Task: estimate the AM05 result for copper indium bromide (CuInBr4) (space group I-4).
Answer: computed smallest direct gap 1.167 eV